First-principles data

Q: What does r2SCAN+rVV10 give for KFeBr4 in Pnma?
A: The density is 3.42 g/cm3, the ΔE vs. competing phases is 18 meV/atom and the crystal binding energy relative to isolated atoms is 3.11 eV atom⁻¹.